| formula | space group | system | functional | DOS within ~0.4 eV of E_F [states/eV per atom] |
|---|---|---|---|---|
| RuIr3 | Pm-3m, #221 | - | HISS | 0.618 |
| Nb14VPt | P4/mmm, #123 | Va_Nb^0 center (site 4 of 5), supercell of 32 atoms | r2SCAN+D3(BJ) | 0.974 |